Simulation summary

compound & symmetry & functional & energy above the hull (EAH) [meV atom⁻¹] & ρ [g/cm3] \\
\hline
Rb2K4Co2O5 & P4_2/mnm, no. 136 & r²SCAN+U & 0.0 & 3.32 \\